r²SCAN+D4 run on SiS (space group Cmc21), (010) surface finished: E_surf = 0.1 J m-2
r²SCAN run on Ce1 Ga2 (space group P6/mmm), (20-21)-oriented surface finished: E_surf = 1.3 J m-2
r²SCAN+rVV10 run on Ca2WO5 (space group P21/c), (21-1) surface finished: E_surf = 0.7 J m-2
r²SCAN+rVV10 run on Cu1 Ir1 Sr2 (space group R3m), (0001)-oriented surface finished: E_surf = 0.4 J m-2
r²SCAN+U run on RaCaCrF7 (space group P21/c), (11-1) surface, no spin finished: E_surf = 0.5 J m-2
r²SCAN run on ilmenite-type nickel titanate, (10-17)-oriented surface finished: E_surf = 1.1 J m-2
r²SCAN run on Ba1 Ca1 Ge1 (space group Pnma), (101)-oriented surface finished: E_surf = 0.6 J m-2
LDA run on Cu1 Ge4 Hf2 (space group Cmcm), (131)-oriented surface finished: E_surf = 1.7 J m-2
r²SCAN run on Hf1 Mn3 (space group P3m1), (10-11)-oriented surface finished: E_surf = 2.1 J m-2
r²SCAN run on O9 Sc4 Sr3 (space group R3), (10-17)-oriented surface finished: E_surf = 1.2 J m-2
r²SCAN run on Cu1 Hf2 Si4 (space group Cmcm), (021)-oriented surface finished: E_surf = 1.9 J m-2
r²SCAN run on Heusler ScNi2Al, (111)-oriented surface, no spin finished: E_surf = 1.9 J m-2